Simulation summary

Within transition-state theory on r2SCAN+rVV10 (no better than guessing on published processes), the initial uptake of MoCl5 after the inhibitor 3-hexyne (100 Pa; a full layer wherever it stays) on bare molybdenum(110) versus amorphous HfO2, OH coverage 6.7 nm⁻² (precursor at 10 Pa) (remark: this method missed its lab check on sticking probabilities; first steps on ideal surfaces, not a film's selectivity; one patch of a glass that a learned potential made; this approach missed its lab check on selectivity; uptake on HfO2 may be too high; uptake on Mo(110) is rough) is found to have a log10 of the uptake rate on Mo(110) over that on HfO2 (250 °C) of 0.0.